r²SCAN gives a (110)-oriented surface of tetragonal Co3Ir4Ru (P4/mmm, tetragonal) (9.3 Å thin film) (remark: doubtful) a WF of 5.04 eV.

GGA-PBEsol gives a neutral magnesium vacancy (V_Mg) (next to 12 Mg, 1 Ni and 1 Sr) in monoclinic Mg11NiSr (C2/m, monoclinic) (52-atom simulation cell) an electronic density of states near the Fermi level (within about 0.4 eV) of 0.549 states/eV per atom.

HISS predicts that the (100) surface of ScAlO3 perovskite (Pnma) (5.2 Å film) has a computed smallest valence-to-conduction band gap at the same k-point of 5.370 eV.

HSE06 predicts that a neutral Zr-on-Hf antisite in HfZr3 (Pmm2) (32-atom cell) has an electronic density of states near the Fermi level (within about 0.4 eV) of 0.686 states/eV per atom.

PET-MAD-S 1.6 (machine-learned potential) predicts that a (100)-oriented surface of orthorhombic Ca2IrLa (Pnma, orthorhombic) (7.5 Å thin film) has an E_surf of 0.74 J/m2.

GGA-PBEsol predicts that a (100)-oriented surface of triclinic AuO6Sc3 (P-1, triclinic) (12.7 Å thin film) has an electron affinity χ of 3.68 eV.

HSE06 predicts that a cesium-on-barium substitution (Cs_Ba) (site 2 of 2) in trigonal Ba3Nb2O9Sc (P-3m1, trigonal) (1 out of 6) has an electronic density of states near the Fermi level (within about 0.4 eV) of 0.156 states/eV per atom.

r2SCAN+SOC predicts that a (11-20)-oriented surface of hexagonal BiInN2Ti4 (P-6m2, hexagonal) (4.8 Å thin film) has an electronic density of states near the Fermi level (within about 0.2 eV) of 0.610 states/eV per atom.

WC gives trigonal P2PbSe6Sn2 (P-3, trigonal) a mean atomic volume of 27.0 A^3/atom.

HSE06 predicts that a (100)-oriented surface of tetragonal Al2Ga2Yb (I4/mmm, tetragonal) (4.1 Å thin film) has a WF of 4.13 eV.

HSE06 predicts that a silicon-on-aluminum substitution (Si_Al) (site 2 of 3) in orthorhombic Al6Mn (dopant: Si, 4.17%) has an electronic density of states near the Fermi level (within about 0.4 eV) of 0.225 states/eV per atom.

r²SCAN gives a neutral tantalum vacancy (Vac_Ta) (site 2 of 3) in rhombohedral C5Ta3TiV (R3m, rhombohedral) (40-atom simulation cell) (remark: doubtful: the cells may differ in a second way, such as a distortion that only some of them made, so their differences needn't come from the stated change) an electronic density of states near the Fermi level (within about 0.4 eV) of 0.311 states/eV per atom.

r²SCAN gives a boron-on-silicon substitution (B_Si) (site 4 of 5) in monoclinic CGe2Si5 (Cm, monoclinic) (1 out of 30) a cell length a of 9.218 Å, a cell parameter along the b axis of 3.635 Å, a lattice parameter c of 8.887 Å, an average distance from the impurity site to the 2 nearest atoms of 1.875 Å and a change in average atomic volume of -1.483 %.

WC predicts that rhombohedral ordered TlO3Br0.5Cl0.5 (R3m, rhombohedral) has a computed energy band gap of 4.11 eV.

HSE06 gives tetragonal BIn2Sb3 (I-4m2, tetragonal) an electronic density of states near the Fermi level (within about 0.2 eV) of 0.027 states/eV per atom.

MACE-MPA-0 (machine-learned potential) predicts that Co3Pd2 (P63/mmc) has a bulk modulus K of 174 GPa.